Computed values

- AlAs$_2$Ga (#156): GGA-PBE elastic constant C33 140.0 GPa, elastic constant C44 32.43 GPa, Poisson's ratio (Hill average) 0.247, Vickers hardness (empirical estimate) 5.978 GPa, longitudinal speed of sound in a polycrystal 5.251 km/s, transverse speed of sound in a polycrystal 3.044 km/s
- GeO$_8$SiZn$_4$ (#82): GGA-PBEsol elastic constant C33 166.6 GPa, elastic constant C44 61.58 GPa, Poisson's ratio (Hill average) 0.358, longitudinal speed of sound in a polycrystal 6.093 km/s, transverse speed of sound in a polycrystal 2.868 km/s, elastic Debye temperature 423.7 K
- LiTaF3 (P63/mmc): GGA-PBEsol elastic constant C33 226.9 GPa, elastic constant C44 3.78 GPa
- GaH$_{12}$In$_3$ (#166): GGA-PBEsol elastic constant C33 64.37 GPa, elastic constant C44 19.86 GPa, Poisson's ratio (Hill average) 0.182, longitudinal speed of sound in a polycrystal 4.475 km/s, transverse speed of sound in a polycrystal 2.790 km/s, elastic Debye temperature 366.7 K